Calculated properties

Experimentally, H2NiO2 (α) has a formation enthalpy of -529.7 kJ/mol (298 K).
Q: What does rev-vdW-DF2 give for H2NiO2 (space group P3m1) (remark: not the ground state)?
A: The energy of formation is -0.67 eV per atom.

Task: estimate the PBE+D3(BJ) result for HfSn3Se8 (space group P2/m).
Answer: energy of formation -0.58 eV per atom

Task: estimate the r2SCAN result for InBTeF4 (space group F-43m) (remark: doubtful: it includes the strain energy of another functional's geometry).
Answer: energy of formation -2.10 eV per atom

Task: estimate the r2SCAN result for SnZn3O4 (space group P3m1) (remark: doubtful: it includes the strain energy of another functional's geometry).
Answer: energy of formation -1.42 eV per atom

Task: estimate the LDA result for La3Al (space group Pm-3m).
Answer: energy of formation -0.20 eV per atom

Task: estimate the LDA result for TaNbMo2Co12 (space group P-6m2) (remark: doubtful: it includes the strain energy of another functional's geometry).
Answer: energy of formation -0.17 eV per atom

Task: estimate the r2SCAN result for MnWC2 (space group Amm2) (remark: doubtful: it includes the strain energy of another functional's geometry).
Answer: energy of formation 0.74 eV per atom

Q: What does PBE+U give for MgCr2P4O14 (space group P-1)?
A: The energy of formation is -2.67 eV per atom.